compound  system  theory  remark  result
aqueous cleavage of the Si-Si bond of SiF-Si at a corner of a ten-atom cage cut from silicon and capped with H, as on a (111) face (a cluster model of silicon) by water (helped by NH3)  with 3 extra explicit water molecules and 1 M etchant, via an associative route  PBE0-D3(BJ)/SMD//B3LYP-D4  this method missed its lab check; the change with temperature is unreliable  log10 of the Eyring rate per bond in s⁻¹ (80 °C, 1 mol/L of etchant) 4.2
hydrolytic cleavage of the tungsten–oxygen bond of the WO₃ model compound WO₂(OH)-OWO₂OH by H2O in an aqueous medium  hydrolysis in pure water, 3 additional explicit water molecules  r²SCAN-D4/SMD//B3LYP-D4  this method missed its lab check; the change with temperature is unreliable; the metal has fewer neighbors than in many solids, so may react far more easily than its film; the metal may hold too few waters; ωB97M-V's barriers on metals are below measured ones; forms with a further bridge, which can be much lower, were left out  log10 of the Eyring rate per bond in s⁻¹ (80 °C, in pure water) 7.8; log10 of the Eyring rate per bond in s⁻¹ (160 °C, in pure water) 8.5
aqueous cleavage of the Ge-O bond of Ge(GeH3)2(OH)-OGeH3 (a cluster model of germanium's native oxide) by F⁻  with 3 extra explicit water molecules and 1 M etchant, via an associative route  r²SCAN-D4/SMD//B3LYP-D4  this method missed its lab check; the change with temperature is unreliable  log10 of the Eyring rate per bond in s⁻¹ (80 °C, 1 mol/L of etchant) 1.4
cleavage of the Ge–H bond in the GeH(SiH₃)(OH)–H cluster model of SiGe by OH⁻ in aqueous solution  with 3 extra explicit water molecules and 1 M etchant, via an associative route  DLPNO-CCSD(T)/CBS//B3LYP-D4 plus ωB97M-V/SMD solvation  this method missed its lab check; rough, as its top isn't a saddle; ωB97M-V's barriers for Ge and SiGe are far above those from measured etch rates  log10 of the Eyring rate per bond in s⁻¹ (25 °C, 1 mol/L of etchant) -6.2
acid hydrolysis of the In–As bond in the InAs cluster model In(OH)₂(H₂O)-AsH₂ by aqueous H₃O⁺  with 3 extra water molecules treated explicitly, 1 mol L⁻¹ etchant, via hydrolysis  LC-ωPBE-D3(BJ)/SMD//B3LYP-D4  this method missed its lab check; the metal has fewer neighbors than in many solids, so may react far more easily than its film; the metal may hold too few waters; ωB97M-V's barriers on metals are below measured ones  log10 of the Eyring rate per bond in s⁻¹ (25 °C, 1 mol/L of etchant) -1.2
Si-O scission by H₃PO₄(aq) in Si(OH)₃-OAl(OH)₂(H₂O) (Al silicate cluster)  with 3 extra explicit water molecules and 1 M etchant, via an associative route  ωB97M-V/C-PCM//B3LYP-D4  this method missed its lab check; the change with temperature is unreliable; the metal has fewer neighbors than in many solids, so may react far more easily than its film; the metal may hold too few waters; forms with a further bridge, which can be much lower, were left out  log10 of the Eyring rate per bond in s⁻¹ (80 °C, 1 mol/L of etchant) 5.5; log10 of the Eyring rate per bond in s⁻¹ (160 °C, 1 mol/L of etchant) 4.5
the aqueous cleavage of the Zn-O bond of Zn(OH)(H2O)2-OZn(OH)(H2O)2 (a cluster model of an oxide of In, Ga, Zn or Sn, such as IGZO or ITO) by HF with H3O⁺  3 further explicit waters, etchant at 1 mol/L, its parts already together, a path on which the metal first binds the new group  r²SCAN-D4/SMD//B3LYP-D4  this method missed its lab check; the change with temperature is unreliable; the metal has fewer neighbors than in many solids, so may react far more easily than its film; the metal may hold too few waters; ωB97M-V's barriers on metals are below measured ones; forms with a further bridge, which can be much lower, were left out  log10 of the Eyring rate per bond in s⁻¹ (80 °C, 1 mol/L of preassociated etchant) 8.0
HF₂⁻-induced splitting of Ti(OH)₃-OTi(OH)₃ (TiO₂ model cluster) at its Ti–O bond under aqueous conditions  1 M etchant, 4 more waters treated explicitly, bond from the metal to the incoming group forms first  LC-ωPBE-D3(BJ)/SMD//B3LYP-D4  this method missed its lab check; the change with temperature is unreliable; the metal has fewer neighbors than in many solids, so may react far more easily than its film; the metal may hold too few waters; ωB97M-V's barriers on metals are below measured ones; forms with a further bridge, which can be much lower, were left out  log10 of the Eyring rate per bond in s⁻¹ (80 °C, 1 mol/L of etchant) 7.4